LuSb2O4Cl (P4/mmm, #123) was studied in DFT-r2SCAN, where its a-axis length equals 3.745 Å and its unit-cell edge length c equals 8.755 Å.

The (110) surface of RhNiZn2 (Fm-3m) (8.2 Å film) was studied in r2SCAN+rVV10 (remark: doubtful: it includes the strain energy of another functional's geometry), where its E_surf equals 2.08 J/m^2.

The (110) surface of Rh3Cu4 (I4/mmm) (9.4 Å film) was studied in r2SCAN+SOC, where its E_surf equals 2.19 J/m^2.

Within rev-vdW-DF2, Ga_La^× in Ga3Zn4PdLa2 (P-4m2, #115) (30-atom cell) is found to have an electronic density of states near the Fermi level (within about 0.4 eV) of 0.441 states/eV per atom.

A (110) film of FeCoZn (about 10 Å thick, with Rh for the outermost Co) was studied in DFT-PBEsol, where its electronic density of states near the Fermi level (within about 0.2 eV) equals 0.688 states/eV per atom, its degree of spin polarisation around EF equals -30.21 % and its max. atomic spin moment ms equals 2.720 μB.

LaCsSTe(11-20) (R3m, #160) (8.9 Å film) was studied in DFT-PBEsol, where its theoretical VBM–CBM gap equals 1.93 eV.

Within SG4, V_Y^× in YB (R-3m, #166) (28-atom cell) is found to have an electronic density of states near the Fermi level (within about 0.4 eV) of 0.699 states/eV per atom.

Within DFT-r2SCAN, Ga2CuNi3Zr2(11-20) (P3m1, #156) (6.1 Å film) is found to have a theoretical VBM–CBM gap of 0.00 eV.

A neutral Ta vacancy (site 1 of 2) in Ta2NbWSi8 (P2/m) (24-atom cell) was studied in DFT-HSE06, where its electronic density of states near the Fermi level (within about 0.4 eV) equals 0.256 states/eV per atom.

The (010) surface of Mg5VO6 (C2/m) (9.0 Å film) was studied in DFT-HSE06 (remark: doubtful: the k-mesh, or the interpolation on it, may be too coarse), where its E_vac − EF equals 2.93 eV.

beryllium diphosphide(001) (C2/c, #15) (11.2 Å film) was studied in WC (remark: doubtful: it includes the strain energy of another functional's geometry), where its E_surf equals 1.48 J/m^2.

Within DFT-HSE06, Rh4Ir5 (I4/mmm, #139) is found to have a theoretical VBM–CBM gap of 0.00 eV.

AuZrHf2N (P4/mmm, #123) was studied in DFT-HSE06, where its theoretical VBM–CBM gap equals 0.00 eV.

In_Cd (site 2 of 6) in cadmium(II) oxide (P3m1, #156) (1 in 24) was studied in DFT-r2SCAN, where its a-axis length equals 3.618 Å, its unit-cell edge length c equals 17.26 Å, its average bond length at the dopant site (4 nearest neighbors) equals 2.085 Å and its relative variation of the volume per atom equals 0.063 %.

Within DFT-r2SCAN, ordered In0.8Al0.2N(100) (I-4m2, #119) (5.1 Å film) (remark: doubtful: the cells may differ in a second way, such as a distortion that only some of them made, so their differences needn't come from the stated change) is found to have an E_surf of 1.72 J/m^2.

Vanadium incorporated on the Zr sublattice in L12 zirconium trialuminide (Pm-3m, #221) (1 in 8) was studied in DFT (LDA), where its electronic density of states near the Fermi level (within about 0.4 eV) equals 0.487 states/eV per atom.

Within BEEF-vdW, a slab model of the (100) surface of InNi2Lu2 (about 7 Å thick, with Y for the outermost Lu) is found to have an electronic density of states near the Fermi level (within about 0.2 eV) of 0.777 states/eV per atom.

Within WC, Co_Pt in PtPdGe (I-4m2, #119) (25% Co) is found to have an electronic density of states near the Fermi level (within about 0.4 eV) of 0.389 states/eV per atom.

A neutral Zn-on-S antisite in Be2Zn3SSe4 (I-4m2) (50-atom cell) was studied in DFT-PBEsol, where its theoretical widest DOS gap near the Fermi level EF equals 1.220 eV and its theoretical energy gap between occupied and unoccupied states equals 0.433 eV.

Within DFT-r2SCAN, MnCoCaGe2(100) (I-4m2, #119) (3.9 Å film) is found to have an E_vac − EF of 3.72 eV.

MgPt4Zn2Ge (P4/mmm) was studied in PET-OMat-S (machine-learned potential), where its formation energy equals -0.56 eV per atom.

Within HISS, ordered Au2Sn0.5Ge0.5Sb (Imma, #74) is found to have a theoretical VBM–CBM gap of 0.00 eV.

Within r2SCAN+D3(BJ), N_C in Nb2CSe2 (P-3m1, #164) (11.1% N) (remark: doubtful: the cells may differ in a second way, such as a distortion that only some of them made, so their differences needn't come from the stated change) is found to have an electronic density of states near the Fermi level (within about 0.4 eV) of 0.239 states/eV per atom.

A two-dimensional structure of PbAt2 (R-3m, #166) (2 layers) was studied in r2SCAN+rVV10, where its E_vac − E_VBM equals 6.00 eV.